Calculated properties

Compound  Space group  Case  Method  Result
MgZnSeS  P1  -  DFT (PBEsol)  volume per atom 22 A^3/atom
orthorhombic W2VTiN4  Pmm2  -  DFT (PBEsol)  B_0 360 GPa
orthorhombic ordered Sn0.25Ge0.5Si0.25O2  Cmmm  -  DFT (PBEsol)  n_∞ (orientational average) 2.060
monoclinic ordered Si0.5Ge0.25Sn0.25  Cm  -1.5% uniaxial strain along [010]  GFN1-xTB (tight binding)  volume per atom 24 A^3/atom